First-principles data

IrTa [#51], point defect Cu_Ir (site 1 of 2), sublattice concentration 1/12
functional: r2SCAN
DOS within ~0.4 eV of E_F: 0.727 states/eV per atom

Zr3Si5C8 [#156]
functional: PBEsol
calculated max. energy gap near E_F: 0.728 eV
calculated energy of the lowest unoccupied state relative to the highest occupied state: 0.728 eV